Calculations on Al₈N₄AsP₃ in Cm, monoclinic (under uniaxial strain of +2.25% in the [010] direction) with DFT-HSE06 yield a theoretical bandgap energy of 0.88 eV.
With DFT-HSE06, we obtain for Ga2In3N5 in C2/m a theoretical bandgap energy of 1.57 eV.
Calculations on SnAs₄Se₇ in P3̄m1, trigonal with SCAN yield a theoretical bandgap energy of 0.38 eV.
With HSE06+D3, we obtain for SbGaO₃ in P4mm, tetragonal a theoretical bandgap energy of 2.03 eV.
Calculations on CdPI in Cmcm with HISS yield a theoretical bandgap energy of 0.00 eV.
With r²SCAN+rVV10, we obtain for AlSbSe₂Te in P3m1, trigonal a theoretical bandgap energy of 0.00 eV.
With TASK, we obtain for PbSeS in P2/m, monoclinic a theoretical bandgap energy of 1.12 eV.
Calculations on C₂H₂N₆O₄ in P2₁/c, monoclinic with r²SCAN+rVV10 yield a theoretical bandgap energy of 3.43 eV.
Calculations on ordered CoSi₀.₅Ge₀.₅ in P2₁, monoclinic (constrained to the Ru₂SiGe lattice) with DFT-HSE06 yield a theoretical bandgap energy of 0.00 eV.
With sX-LDA, we obtain for CF₅NS₂ in P1̄, triclinic (at 4.5 gigapascals) a theoretical bandgap energy of 4.09 eV.
With OFR2, we obtain for intermetallic Ti₅MoCo₄ in P4/mmm, tetragonal (+2.25% biaxial (001) strain at constant perpendicular cell length) a theoretical bandgap energy of 0.00 eV.
Calculations on LiNaAl₂Se₄ (lithium sodium aluminum selenide) in Pmm2, orthorhombic with M06-SX yield a theoretical bandgap energy of 3.04 eV.
With HSEsol, we obtain for Bi4STe5 in Cm (+1.5% shear strain between [010] and [001]) a theoretical bandgap energy of 0.81 eV.
Calculations on HgCd₅S₂Te₄ in P3m1, trigonal with TASK yield a theoretical bandgap energy of 1.14 eV.
With DFT-HSE06, we obtain for Cu₄As₆N₁₂O in I4̄3m, cubic (at 6 gigapascals) a theoretical bandgap energy of 0.00 eV.
Calculations on ZrSi₄C₅ in R3m, rhombohedral with DFT-PBEsol yield a theoretical bandgap energy of 0.71 eV.
Calculations on intermetallic Ti₃Pd₅ in P4/mmm, tetragonal (at 15 gigapascals) with DFT-HSE06 yield a theoretical bandgap energy of 0.00 eV.
Calculations on NbSnSe₄ (niobium tin selenide) in C2/m, monoclinic (constrained to the NbSnS₄ lattice) with DFT (LDA) yield a theoretical bandgap energy of 0.00 eV.
Calculations on Sn₂PtS₆ (tin platinum sulfide) in P3̄m1, trigonal with HSE06+D3(BJ) yield a theoretical bandgap energy of 1.52 eV.
Calculations on SnPbGe₄Si₁₀ in Amm2, orthorhombic (ε_biax = +1.5% in the (010) plane) with evGW@r²SCAN yield a theoretical bandgap energy of 0.68 eV.
Calculations on intermetallic Ti₅VRhNi in Pmm2, orthorhombic with DFT-HSE06 yield a theoretical bandgap energy of 0.00 eV.
Calculations on TaMoRuCo₄Rh in Amm2, orthorhombic (under uniaxial strain of +3% in the [100] direction) with HISS yield a theoretical bandgap energy of 0.00 eV.
Calculations on TiSTe in P3m1 with HSE06+D3(BJ) yield a theoretical bandgap energy of 0.00 eV.
With DFT-HSE06, we obtain for KNaCdSnS₄ in I4̄, tetragonal (under +2.25% shear between [100] and [001]) a theoretical bandgap energy of 3.10 eV.